Simulation summary

Compound & Symmetry & System & Functional & Remark & Result \\
\hline
Al3Ir & P63/mmc, no. 194 & cleavage on the (11-20) plane, Na3As-type structure, cut between atomic planes 2.13 Å apart, with Ir and Al outermost on both sides & r2SCAN+rVV10 on r2SCAN geometries & not checked against measurements & work of cleavage into two relaxed (1×1) surfaces 3.06 J/m²; ideal work of separation W_sep to create two unrelaxed surfaces 3.55 J/m²; maximum traction under rigid separation (estimated at the r2SCAN peak-traction opening) 26.0 GPa \\
Ir & Fm-3m & cleavage through a sheet of interstitial H in the (111) plane, 31.27 H per nm² or 2 per primitive cell of the plane, neutral cell, cut between atomic planes 2.22 Å apart & r2SCAN & not checked against measurements; the guests by themselves already part the crystal & energy per unit cross-sectional area to cleave into two relaxed surfaces -0.513 J/m² \\
SrO & Fm-3m, no. 225 & cleavage on the (210) plane, with a stepped cut in a cell of 5.16 × 11.54 Å & r2SCAN+rVV10 on r2SCAN geometries & not checked against measurements; may depend on the slab's thickness & relaxed cleavage energy (sum over both faces, most stable structure found in r2SCAN) 2.08 J/m² \\
TaC & Fm-3m & cleavage on the (111) plane, cut between atomic planes 1.29 Å apart, with C outermost on one side and Ta on the other & r2SCAN+rVV10 on r2SCAN geometries & not checked against measurements; may depend on the slab's thickness; r2SCAN probably overstates the clean faces' magnetism & work of cleavage into two relaxed (1×1) surfaces 9.29 J/m² \\
TiB2 & P6/mmm, no. 191 & cleavage on the (10-11) plane, AlB2-type structure, cut between atomic planes 1.36 Å apart, with B outermost on both sides & PBEsol on rescaled r2SCAN geometries & not checked against measurements & work of cleavage into two relaxed (1×1) surfaces 7.00 J/m²; ideal work of separation W_sep to create two unrelaxed surfaces 7.48 J/m²; maximum traction under rigid separation (estimated at the r2SCAN peak-traction opening) 59.0 GPa \\
SnS2 & P-3m1, no. 164 & cleavage on the (10-10) plane, 1T polytype, cut between atomic planes 1.06 Å apart, with S outermost on both sides & optB88-vdW on rescaled r2SCAN+rVV10 geometries & not checked against measurements & work of cleavage into two relaxed (1×1) surfaces 1.069 J/m²; ideal work of separation W_sep to create two unrelaxed surfaces 1.549 J/m²; ideal cleavage strength (rigid separation, estimated at the r2SCAN+rVV10 peak-stress opening) 10.4 GPa \\
Zr & P63/mmc, no. 194 & cleavage on the (11-20) plane, cut between atomic planes 1.62 Å apart & PBEsol on rescaled r2SCAN geometries & not checked against measurements; may be of another magnetic state & work of cleavage into two relaxed (1×1) surfaces 3.68 J/m²; ideal work of separation W_sep to create two unrelaxed surfaces 3.90 J/m²; maximum traction under rigid separation (estimated at the r2SCAN peak-traction opening) 17.7 GPa \\
AuSn & P63/mmc & cleavage on the (10-10) plane, NiAs-type structure, cut between atomic planes 1.26 Å apart, with Sn outermost on both sides & PBEsol on rescaled r2SCAN geometries & not checked against measurements & work of cleavage into two relaxed (1×1) surfaces 1.394 J/m²; ideal work of separation W_sep to create two unrelaxed surfaces 1.459 J/m²; maximum traction under rigid separation (estimated at the r2SCAN peak-traction opening) 9.71 GPa \\
Cu & Fm-3m, no. 225 & cleavage through a sheet of Bi on Cu sites in the (111) plane, 9.04 Bi per nm² or 1 per 2 primitive cells of the plane, neutral cell, cut between atomic planes 2.06 Å apart & RPBE on rescaled r2SCAN geometries & not checked against measurements; the guests by themselves already part the crystal & energy per unit cross-sectional area to cleave into two relaxed surfaces 0.581 J/m² \\
AlN & F-43m & cleavage on the (100) plane, cut between atomic planes 1.09 Å apart, with N outermost on one side and Al on the other & r2SCAN+rVV10 on r2SCAN geometries & not checked against measurements; may depend on the slab's thickness & work of cleavage into two relaxed (1×1) surfaces 11.73 J/m²; ideal work of separation W_sep to create two unrelaxed surfaces 12.14 J/m² \\
ZrN & Fm-3m, no. 225 & cleavage on the (110) plane, with a stepped cut in a cell of 4.59 × 6.49 Å & r2SCAN & not checked against measurements; r2SCAN probably overstates the clean faces' magnetism & relaxed cleavage energy (sum over both faces, most stable structure found in r2SCAN) 4.51 J/m² \\
ZrS2 & P-3m1 & cleavage on the (10-10) plane, 1T polytype, cut between atomic planes 1.06 Å apart, with S outermost on both sides & rev-vdW-DF2 on rescaled r2SCAN+rVV10 geometries & not checked against measurements & work of cleavage into two relaxed (1×1) surfaces 1.537 J/m²; ideal work of separation W_sep to create two unrelaxed surfaces 1.992 J/m²; ideal cleavage strength (rigid separation, estimated at the r2SCAN+rVV10 peak-stress opening) 13.8 GPa \\
Bi2O2Se & I4/mmm, no. 139 & cleavage on the (001) plane, anti-ThCr2Si2-type structure, with a stepped cut in a cell of 3.89 × 7.79 Å & r2SCAN+rVV10 on r2SCAN geometries & not checked against measurements; the clean faces are a reconstruction, which may need heat to form; may depend on the slab's thickness & relaxed cleavage energy (sum over both faces, most stable structure found in r2SCAN) 1.319 J/m² \\
CdSe & P63mc, no. 186 & cleavage on the (10-10) plane, wurtzite structure, cut between atomic planes 2.50 Å apart, with Cd and Se outermost on both sides & r2SCAN & not checked against measurements & work of cleavage into two relaxed (1×1) surfaces 0.656 J/m²; ideal work of separation W_sep to create two unrelaxed surfaces 1.176 J/m²; critical cleavage stress σ_c for rigid separation 8.24 GPa; critical opening δ_c at peak cohesive stress 0.51 Å; unrelaxed cleavage energy per broken bond 1.13 eV \\
Ru & P63/mmc, no. 194 & cleavage through a sheet of Co on Ru sites in the (0001) plane, 3.95 Co per nm² or 1 per 4 primitive cells of the plane, neutral cell, cut between atomic planes 2.13 Å apart & PBEsol on rescaled r2SCAN geometries & not checked against measurements; may be of another magnetic state & energy per unit cross-sectional area to cleave into two relaxed surfaces 5.98 J/m² \\